Calculated properties

According to r2SCAN meta-GGA, the manganese molybdenum nitride MnMoN₂ [P6₃/mmc] has a volumetric mass density of 7.45 g/cc, an energy above the convex hull of competing phases of -55 meV per atom and an atomization energy per atom of 5.26 eV atom⁻¹.
At the G0W0@r2SCAN level, Ni₃Sb₂Te₂ [Cm] shows an excited-electron lifetime at 2 eV from one-shot GW of 6.5 fs, an electron IMFP at 2 eV (G0W0) of 4.7 nm, an electron IMFP at 5 eV (G0W0) of 2.4 nm, a quasihole lifetime at 2 eV from one-shot GW of 5.4 fs and a G0W0 hole inelastic mean free path at 2 eV of 0.56 nm.